Simulation summary

Q: What does PBEsol give for a nanosheet of TaSnS4 (+3% biaxial strain in its plane)?
A: The work function is 5.68 eV.

Q: What does PBEsol give for a nanosheet of VSe2?
A: The work function is 5.03 eV.

Task: estimate the LDA result for a nanosheet of Hf3TaS3Se5.
Answer: work function 5.32 eV

Q: What does PBE give for a nanosheet of HfNbSe4?
A: The work function is 5.13 eV.

Task: estimate the PBE+rVV10L result for a nanosheet of TaZrTiS6.
Answer: work function 5.44 eV

Task: estimate the revPBE result for a sheet of SrHfTe6 (+2% biaxial strain in its plane) (remark: doubtful).
Answer: work function 5.06 eV

Task: estimate the LDA result for a nanosheet of ZrTiP2Cl2 (+0.5% biaxial strain in its plane) (remark: doubtful).
Answer: work function 5.81 eV

Q: What does PBEsol give for a nanosheet of MgFeClBr3 (+1% uniaxial strain in its plane, at right angles to a shortest lattice vector)?
A: The work function is 5.20 eV.